## Ru3Ir3Co (11-20) surface [R3m, #160], slab thickness = 4.0 Å
r2SCAN results
remark: doubtful
DOS within ~0.2 eV of EF: 0.956 states/eV per atom
spin polarization near EF: -11.71 %
largest local magnetic moment (spin contribution): 2.125 μ_B

## MgGa2Al2 (100) surface [I4/mmm, #139], slab thickness = 6.2 Å
r2SCAN+SOC results
DOS within ~0.2 eV of EF: 0.340 states/eV per atom

## Zr2NiCu [P21/m], (010) surface, 8.3 Å film
LDA results
DOS within ~0.2 eV of EF: 1.035 states/eV per atom

## Ca6NiSb2 [P-62m], (10-10) surface, 14.2 Å film
LDA results
DOS within ~0.2 eV of EF: 0.588 states/eV per atom

## Ti3V (001) surface [Cmcm, #63], slab thickness = 8.5 Å
PBEsol results
DOS within ~0.2 eV of EF: 1.450 states/eV per atom

## Heusler MnRu2Ga (110) surface, slab thickness = 4.2 Å
r2SCAN results
remark: not the ground state; doubtful
DOS within ~0.2 eV of EF: 0.641 states/eV per atom
spin polarization near EF: 27.98 %
largest local magnetic moment (spin contribution): 4.059 μ_B

## Sc3Mn2PdGe3 (010) surface [Amm2, #38], slab thickness = 11.3 Å
r2SCAN results
remark: not the ground state
DOS within ~0.2 eV of EF: 0.441 states/eV per atom
spin polarization near EF: 31.07 %
largest local magnetic moment (spin contribution): 4.094 μ_B

## Sc2RuCo [Fm-3m, #225]
HSE12s results
DOS within ~0.2 eV of EF: 0.462 states/eV per atom
mean Fermi velocity ⟨vF⟩: 6.927 10⁵ m/s

## ScHfZn2 [Fm-3m], (110) surface, 9.3 Å film
r2SCAN results
DOS within ~0.2 eV of EF: 0.887 states/eV per atom

## Sr3BiS4 (100) surface [I4/mmm, #139], slab thickness = 15.0 Å
MS0 results
DOS within ~0.2 eV of EF: 0.117 states/eV per atom

## Fe6SiGe2 (10-10) surface [P-62m, #189], slab thickness = 16.7 Å
PBEsol results
DOS within ~0.2 eV of EF: 0.739 states/eV per atom
spin polarization near EF: -55.09 %
largest local magnetic moment (spin contribution): 2.498 μ_B

## NbAu2 [P6/mmm], (10-10) surface, 4.0 Å film
LDA results
DOS within ~0.2 eV of EF: 1.284 states/eV per atom

## Fe2RhAu [I4/mmm]
MS-B86bl results
DOS within ~0.2 eV of EF: 0.597 states/eV per atom
mean Fermi velocity ⟨vF⟩: 4.532 10⁵ m/s
spin polarization near EF: -38.83 %
largest local magnetic moment (spin contribution): 3.056 μ_B

## Mo2CrRuN4 (10-10) surface [P-3m1, #164], slab thickness = 7.3 Å
r2SCAN results
DOS within ~0.2 eV of EF: 0.511 states/eV per atom
spin polarization near EF: 20.89 %
largest local magnetic moment (spin contribution): 2.352 μ_B

## LaAu2GaSi [P4/nmm, #129]
PBEsol+D3(BJ) results
DOS within ~0.2 eV of EF: 0.364 states/eV per atom

## Ta10W [C2/m], (100) surface, 5.8 Å film
PBEsol results
DOS within ~0.2 eV of EF: 1.133 states/eV per atom

## GST124 (10-11) surface [R-3m, #166], slab thickness = 11.0 Å
r2SCAN results
DOS within ~0.2 eV of EF: 0.231 states/eV per atom

## RuIr2NiAl4 (110) surface [P4mm, #99], slab thickness = 4.2 Å
BLYP results
DOS within ~0.2 eV of EF: 0.793 states/eV per atom

## Pd2NiTe4 [C2/m], (110) surface, 7.6 Å film
HSE06 results
DOS within ~0.2 eV of EF: 0.359 states/eV per atom

## SrLaGa2 (010) surface [P21/m, #11], slab thickness = 10.8 Å
HSE12s results
DOS within ~0.2 eV of EF: 0.736 states/eV per atom

## CoGe2 [C2/m], (100) surface, 14.4 Å film
SOGGA results
DOS within ~0.2 eV of EF: 0.499 states/eV per atom

## Ag2ZnIn [I4/mmm], (100) surface, 8.3 Å film
GAM results
DOS within ~0.2 eV of EF: 0.356 states/eV per atom

## AlNbC2 (10-10) surface [R-3m, #166], slab thickness = 9.0 Å
PBEsol results
DOS within ~0.2 eV of EF: 0.348 states/eV per atom

## Ti2TaGe2 (100) surface [P4/mbm, #127], slab thickness = 13.5 Å
SCAN+rVV10 results
DOS within ~0.2 eV of EF: 0.719 states/eV per atom